DFT results

At the optB86b-vdW level, a parallel bilayer of WSi2N4 on MoSi2N4 in AbBcBbA AbBcBbA stacking (sites lettered from the bottom, anions in capitals, strained to a common lattice) (remark: not checked against measurements; sensitive to the choice of valence shells) shows an energy relative to AbBcBbA BcCaCcB stacking of 58.44 meV per unit cell and an interlayer spacing between the facing atomic planes of 3.464 Å.